- CaPd2Ga intermetallic (Fm-3m): DFT-PBEsol volume 16.9 Å^3/atom
- calcium ytterbium fluoride (CaYbF4) (P4/nmm): DFT (r2SCAN) volume 13.8 Å^3/atom